Relaxed structures from a DFT study of these cases:
- cleavage on the (01-12) plane of TaN (P-6m2); WC-type structure
- the (01-12) surface of TaN (P-6m2); WC-type structure, cut between atomic planes 0.42 Å apart, with N outermost on one side and Ta on the other

They can include metastable forms, forms that only their symmetry keeps from distorting, and reference structures, such as a clean host or a free molecule. Many lattices were held, and may come from another functional. Learned potentials proposed many of the starting structures, and made any amorphous part.

A slab (13 N and 13 Ta atoms), relaxed in r2SCAN with the first 8 atoms held:
26
Lattice="2.9358 0 0 0 5.8462 0 0 0 28.4" pbc="T T F"
N 0 2.084 12.104
Ta 0 4.27 12.523
N 1.468 5.719 13.359
Ta 1.468 2.058 13.777
N 0 3.507 14.613
Ta 0 5.693 15.032
N 1.468 1.296 15.868
Ta 1.468 3.482 16.286
Ta 1.468 3.588 6.361
N 0 5.071 7.162
Ta 0 1.425 7.453
N 1.468 2.887 8.345
Ta 1.468 5.069 8.759
N 0 0.674 9.595
Ta 0 2.839 10.008
N 1.468 4.291 10.854
Ta 1.468 0.636 11.27
N 0 4.929 17.096
Ta 0 1.281 17.555
N 1.468 2.71 18.404
Ta 1.468 4.885 18.769
N 0 0.476 19.536
Ta 0 2.718 20.16
N 1.468 4.134 20.767
Ta 1.468 0.386 21.279
N 0 1.347 22.052

A slab (13 N and 13 Ta atoms), relaxed in r2SCAN with the first 6 atoms held:
26
Lattice="2.9358 0 0 0 5.8462 0 0 0 28" pbc="T T F"
N 1.468 5.719 12.523
Ta 1.468 2.058 12.941
N 0 3.507 13.777
Ta 0 5.693 14.195
N 1.468 1.296 15.032
Ta 1.468 3.482 15.45
N 0 5.465 6.389
Ta 0 1.482 6.685
N 1.468 2.884 7.631
Ta 1.468 5.037 7.844
N 0 0.677 8.766
Ta 0 2.86 9.194
N 1.468 4.316 10.017
Ta 1.468 0.634 10.421
N 0 2.087 11.281
Ta 0 4.274 11.683
N 0 4.93 16.292
Ta 0 1.264 16.701
N 1.468 2.713 17.524
Ta 1.468 4.91 17.975
N 0 0.49 18.821
Ta 0 2.678 19.183
N 1.468 4.116 20.018
Ta 1.468 0.508 20.556
N 0 1.928 21.186
Ta 0 3.883 21.674

A slab (13 N and 13 Ta atoms), relaxed in r2SCAN with the first 8 atoms held:
26
Lattice="2.9358 0 0 0 5.8462 0 0 0 28.4" pbc="T T F"
N 0 2.084 12.104
Ta 0 4.27 12.523
N 1.468 5.719 13.359
Ta 1.468 2.058 13.777
N 0 3.507 14.613
Ta 0 5.693 15.032
N 1.468 1.296 15.868
Ta 1.468 3.482 16.286
N 1.468 1.591 6.179
Ta 0 0.065 6.268
Ta 0 2.941 6.892
N 1.468 3.104 8.421
Ta 1.468 5.198 8.726
N 0 0.673 9.732
Ta 0 2.867 9.965
N 1.468 4.31 10.861
Ta 1.468 0.637 11.279
N 0 4.929 17.098
Ta 0 1.28 17.555
N 1.468 2.709 18.406
Ta 1.468 4.885 18.769
N 0 0.475 19.536
Ta 0 2.715 20.161
N 1.468 4.133 20.766
Ta 1.468 0.384 21.279
N 0 1.347 22.051

A slab (13 N and 13 Ta atoms, net moment 0.2 μB), relaxed in r2SCAN with the first 6 atoms held:
26
Lattice="2.9358 0 0 0 5.8462 0 0 0 28" pbc="T T F"
N 1.468 5.719 12.523
Ta 1.468 2.058 12.941
N 0 3.507 13.777
Ta 0 5.693 14.195
N 1.468 1.296 15.032
Ta 1.468 3.482 15.45
N 0 5.458 6.388
Ta 0 1.478 6.694
N 1.468 2.881 7.625
Ta 1.468 5.034 7.843
N 0 0.676 8.765
Ta 0 2.858 9.195
N 1.468 4.315 10.016
Ta 1.468 0.633 10.421
N 0 2.086 11.281
Ta 0 4.274 11.683
N 0 4.929 16.313
Ta 0 1.251 16.693
N 1.468 2.717 17.474
Ta 1.468 4.92 18.046
N 0 0.51 18.848
Ta 0 2.652 19.084
Ta 1.468 0.678 20.677
Ta 1.468 3.756 21.139
N 0 2.147 21.282
N 0 5.216 21.475

A slab (13 N and 13 Ta atoms, net moment 0.7 μB), relaxed in r2SCAN with the first 8 atoms held:
26
Lattice="2.9358 0 0 0 5.8462 0 0 0 28.4" pbc="T T F"
N 0 2.084 12.104
Ta 0 4.27 12.523
N 1.468 5.719 13.359
Ta 1.468 2.058 13.777
N 0 3.507 14.613
Ta 0 5.693 15.032
N 1.468 1.296 15.868
Ta 1.468 3.482 16.286
Ta 1.468 3.627 6.356
N 0 5.077 7.159
Ta 0 1.414 7.461
N 1.468 2.88 8.339
Ta 1.468 5.064 8.764
N 0 0.674 9.596
Ta 0 2.841 10.006
N 1.468 4.291 10.855
Ta 1.468 0.637 11.27
N 0 4.928 17.097
Ta 0 1.28 17.555
N 1.468 2.71 18.405
Ta 1.468 4.885 18.769
N 0 0.475 19.536
Ta 0 2.716 20.16
N 1.468 4.134 20.766
Ta 1.468 0.385 21.278
N 0 1.345 22.053

A slab (26 N and 26 Ta atoms, net moment 1.5 μB), relaxed in r2SCAN with the first 16 atoms held:
52
Lattice="5.8717 0 0 2.9358 5.8462 0 0 0 28.4" pbc="T T F"
N 2.936 2.084 12.104
N 5.872 2.084 12.104
Ta 2.936 4.27 12.523
Ta 5.872 4.27 12.523
N 4.404 5.719 13.359
N 7.34 5.719 13.359
Ta 1.468 2.058 13.777
Ta 4.404 2.058 13.777
N 2.936 3.507 14.613
N 5.872 3.507 14.613
Ta 2.936 5.693 15.032
Ta 5.872 5.693 15.032
N 1.468 1.296 15.868
N 4.404 1.296 15.868
Ta 4.404 3.482 16.286
Ta 7.34 3.482 16.286
Ta 4.404 3.628 6.355
Ta 7.34 3.628 6.355
N 2.936 5.077 7.16
N 5.872 5.077 7.16
Ta 2.936 1.415 7.46
Ta 5.872 1.415 7.46
N 1.468 2.88 8.34
N 4.404 2.88 8.34
Ta 4.404 5.065 8.763
Ta 7.34 5.065 8.763
N 2.936 0.676 9.597
N 5.872 0.676 9.597
Ta 2.936 2.842 10.005
Ta 5.872 2.842 10.005
N 4.404 4.292 10.857
N 7.34 4.292 10.857
Ta 1.468 0.637 11.269
Ta 4.404 0.637 11.269
N 2.936 4.926 17.098
N 5.872 4.926 17.098
Ta 2.936 1.281 17.556
Ta 5.872 1.281 17.556
N 1.468 2.709 18.405
N 4.404 2.709 18.405
Ta 4.404 4.886 18.772
Ta 7.34 4.886 18.772
N 2.936 0.477 19.538
N 5.872 0.477 19.538
Ta 2.936 2.722 20.159
Ta 5.872 2.722 20.159
N 4.404 4.134 20.767
N 7.34 4.134 20.767
Ta 1.468 0.385 21.282
Ta 4.404 0.385 21.282
N 2.936 1.347 22.052
N 5.872 1.347 22.052

A slab (26 N and 26 Ta atoms), relaxed in r2SCAN with the first 14 atoms held:
52
Lattice="5.8717 0 0 2.9358 5.8462 0 0 0 28.8" pbc="T T F"
N 4.404 5.719 12.523
N 7.34 5.719 12.523
Ta 1.468 2.058 12.941
Ta 4.404 2.058 12.941
N 2.936 3.507 13.777
N 5.872 3.507 13.777
Ta 2.936 5.693 14.195
Ta 5.872 5.693 14.195
N 1.468 1.296 15.032
N 4.404 1.296 15.032
Ta 4.404 3.482 15.45
Ta 7.34 3.482 15.45
N 2.936 4.93 16.286
N 5.872 4.93 16.286
N 2.936 5.289 6.443
Ta 5.871 1.375 6.687
Ta 2.936 1.468 6.828
N 1.475 2.851 7.604
N 4.396 2.851 7.604
Ta 4.389 5.048 7.845
Ta 7.354 5.048 7.845
N 2.936 0.698 8.767
N 5.871 0.666 8.759
Ta 2.936 2.862 9.206
Ta 5.871 2.855 9.174
N 4.408 4.31 10.016
N 7.335 4.31 10.016
Ta 1.469 0.627 10.425
Ta 4.402 0.626 10.425
N 2.936 2.081 11.276
N 5.872 2.082 11.266
Ta 2.936 4.272 11.689
Ta 5.872 4.272 11.686
Ta 2.936 1.267 16.704
Ta 5.871 1.267 16.704
N 1.468 2.711 17.516
N 4.404 2.717 17.523
Ta 4.404 4.915 17.973
Ta 7.34 4.914 17.975
N 2.929 0.503 18.821
N 5.878 0.503 18.821
Ta 2.925 2.679 19.186
Ta 5.882 2.679 19.186
N 4.404 4.14 19.993
N 7.34 4.125 19.992
Ta 4.404 0.535 20.537
Ta 1.468 0.522 20.585
N 2.974 1.953 21.19
N 5.833 1.953 21.19
Ta 2.928 3.971 21.682
Ta 5.88 3.971 21.682
N 4.404 4.844 22.571

A slab (26 N and 26 Ta atoms, net moment 1.4 μB), relaxed in r2SCAN with the first 16 atoms held:
52
Lattice="2.9358 0 0 0 11.6925 0 0 0 28.4" pbc="T T F"
N 0 2.084 12.104
N 0 7.93 12.104
Ta 0 4.27 12.523
Ta 0 10.116 12.523
N 1.468 5.719 13.359
N 1.468 11.565 13.359
Ta 1.468 2.058 13.777
Ta 1.468 7.905 13.777
N 0 3.507 14.613
N 0 9.353 14.613
Ta 0 5.693 15.032
Ta 0 11.539 15.032
N 1.468 1.296 15.868
N 1.468 7.142 15.868
Ta 1.468 3.482 16.286
Ta 1.468 9.328 16.286
Ta 1.468 3.626 6.356
Ta 1.468 9.472 6.356
N 0 5.076 7.16
N 0 10.923 7.16
Ta 0 1.414 7.46
Ta 0 7.26 7.46
N 1.468 2.881 8.339
N 1.468 8.727 8.339
Ta 1.468 5.065 8.763
Ta 1.468 10.911 8.763
N 0 0.675 9.596
N 0 6.521 9.596
Ta 0 2.841 10.006
Ta 0 8.687 10.006
N 1.468 4.292 10.856
N 1.468 10.138 10.856
Ta 1.468 0.637 11.269
Ta 1.468 6.484 11.269
N 0 4.928 17.097
N 0 10.775 17.097
Ta 0 1.28 17.555
Ta 0 7.126 17.555
N 1.468 2.709 18.405
N 1.468 8.555 18.405
Ta 1.468 4.884 18.77
Ta 1.468 10.73 18.77
N 0 0.474 19.537
N 0 6.32 19.537
Ta 0 2.714 20.161
Ta 0 8.56 20.161
N 1.468 4.133 20.767
N 1.468 9.979 20.767
Ta 1.468 0.383 21.279
Ta 1.468 6.229 21.279
N 0 1.344 22.052
N 0 7.191 22.052

A slab (26 N and 26 Ta atoms), relaxed in r2SCAN with the first 16 atoms held:
52
Lattice="2.9358 0 0 0 11.6925 0 0 0 28.4" pbc="T T F"
N 0.001 2.084 12.104
N 0.001 7.93 12.104
Ta 0.001 4.27 12.523
Ta 0.001 10.116 12.523
N 1.469 5.719 13.359
N 1.469 11.565 13.359
Ta 1.469 2.058 13.777
Ta 1.469 7.905 13.777
N 0.001 3.507 14.613
N 0.001 9.353 14.613
Ta 0.001 5.693 15.032
Ta 0.001 11.539 15.032
N 1.469 1.296 15.868
N 1.469 7.142 15.868
Ta 1.469 3.482 16.286
Ta 1.469 9.328 16.286
Ta 1.469 3.591 6.359
Ta 1.469 9.437 6.359
N 0.001 5.075 7.16
N 0.001 10.92 7.16
Ta 0.001 1.43 7.45
Ta 0.001 7.277 7.45
N 1.469 2.89 8.345
N 1.469 8.736 8.346
Ta 1.469 5.072 8.756
Ta 1.469 10.918 8.756
N 0.001 0.677 9.597
N 0.001 6.523 9.597
Ta 0.001 2.842 10.005
Ta 0.001 8.688 10.006
N 1.469 4.293 10.857
N 1.469 10.14 10.857
Ta 1.469 0.637 11.267
Ta 1.469 6.484 11.267
N 0.001 4.923 17.114
N 0.001 10.76 17.089
Ta 0.001 1.296 17.534
Ta 0.001 7.118 17.556
N 1.469 2.708 18.436
N 1.469 8.553 18.417
Ta 1.469 4.879 18.786
Ta 1.469 10.717 18.755
N 0.001 0.42 19.374
N 0.001 6.34 19.559
Ta 0.001 8.547 20.155
Ta 0.001 2.738 20.276
N 1.469 4.166 20.798
N 1.469 10.051 20.875
Ta 0.001 11.66 21.215
Ta 1.469 6.279 21.285
N 1.469 1.451 21.383
N 0.001 7.249 22.059

A slab (26 N and 26 Ta atoms), relaxed in r2SCAN with the first 16 atoms held:
52
Lattice="5.8717 0 0 2.9358 5.8462 0 0 0 28.4" pbc="T T F"
N 2.936 2.084 12.104
N 5.872 2.084 12.104
Ta 2.936 4.27 12.523
Ta 5.872 4.27 12.523
N 4.404 5.719 13.359
N 7.34 5.719 13.359
Ta 1.468 2.058 13.777
Ta 4.404 2.058 13.777
N 2.936 3.507 14.613
N 5.872 3.507 14.613
Ta 2.936 5.693 15.032
Ta 5.872 5.693 15.032
N 1.468 1.296 15.868
N 4.404 1.296 15.868
Ta 4.404 3.482 16.286
Ta 7.34 3.482 16.286
N 1.45 1.609 6.165
Ta 0.05 0.034 6.285
Ta 2.849 0.04 6.284
N 4.393 4.328 6.382
N 4.386 1.399 6.776
Ta 5.863 2.94 6.994
Ta 2.899 2.951 6.974
N 7.336 3.068 8.458
Ta 4.4 5.154 8.718
Ta 7.337 5.215 8.736
N 2.923 0.672 9.712
N 5.883 0.671 9.713
Ta 2.922 2.848 9.979
Ta 5.886 2.849 9.981
N 4.404 4.297 10.847
N 7.34 4.31 10.823
Ta 1.468 0.626 11.281
Ta 4.403 0.651 11.279
N 2.936 4.925 17.097
N 5.872 4.925 17.097
Ta 2.936 1.28 17.556
Ta 5.872 1.28 17.556
N 1.468 2.709 18.405
N 4.404 2.708 18.405
Ta 4.404 4.885 18.772
Ta 7.34 4.885 18.772
N 2.936 0.477 19.539
N 5.872 0.477 19.539
Ta 2.936 2.72 20.159
Ta 5.872 2.72 20.159
N 4.404 4.133 20.768
N 7.34 4.133 20.768
Ta 1.468 0.383 21.282
Ta 4.404 0.384 21.282
N 2.936 1.343 22.055
N 5.872 1.343 22.055

A slab (26 N and 26 Ta atoms, net moment 1.6 μB), relaxed in r2SCAN with the first 16 atoms held:
52
Lattice="2.9358 0 0 0 11.6925 0 0 0 28.4" pbc="T T F"
N 0.001 2.084 12.104
N 0.001 7.93 12.104
Ta 0.001 4.27 12.523
Ta 0.001 10.116 12.523
N 1.469 5.719 13.359
N 1.469 11.565 13.359
Ta 1.469 2.058 13.777
Ta 1.469 7.905 13.777
N 0.001 3.507 14.613
N 0.001 9.353 14.613
Ta 0.001 5.693 15.032
Ta 0.001 11.539 15.032
N 1.469 1.296 15.868
N 1.469 7.142 15.868
Ta 1.469 3.482 16.286
Ta 1.469 9.328 16.286
Ta 1.469 3.638 6.354
Ta 1.469 9.484 6.354
N 0.001 5.086 7.16
N 0.001 10.931 7.16
Ta 0.001 1.42 7.461
Ta 0.001 7.267 7.461
N 1.469 2.885 8.34
N 1.469 8.731 8.341
Ta 1.469 5.071 8.763
Ta 1.469 10.917 8.763
N 0.001 0.68 9.6
N 0.001 6.526 9.6
Ta 0.001 2.846 10.004
Ta 0.001 8.692 10.004
N 1.469 4.295 10.86
N 1.469 10.141 10.86
Ta 1.469 0.639 11.267
Ta 1.469 6.485 11.268
N 0.001 4.923 17.114
N 0.001 10.759 17.09
Ta 0.001 1.294 17.534
Ta 0.001 7.117 17.555
N 1.469 2.705 18.437
N 1.469 8.551 18.417
Ta 1.469 4.876 18.785
Ta 1.469 10.716 18.755
N 0.001 0.42 19.374
N 0.001 6.336 19.558
Ta 0.001 8.544 20.154
Ta 0.001 2.735 20.274
N 1.469 4.162 20.797
N 1.469 10.048 20.877
Ta 0.001 11.656 21.214
Ta 1.469 6.276 21.283
N 1.469 1.445 21.385
N 0.001 7.245 22.057
